LAK on r2SCAN geometries predicts that an O atom (bonded to 1 In, 1 Ga and 2 Zn; 3.13 Å from the defect) at an O vacancy (charge +2; the missing O was bonded to 3 In and 1 Zn; nearest metals In at 1.8 Å, Zn at 2.2 Å, In at 2.4 Å, In at 2.6 Å and Zn at 3.3 Å) in amorphous phase of InGaZnO4 (270 K/ps quench) (remark: such values missed their lab check; a learned potential made the glass; includes a lasting rearrangement of the glass) has a quadrupole coupling C_Q of ¹⁷O of -1.22 MHz.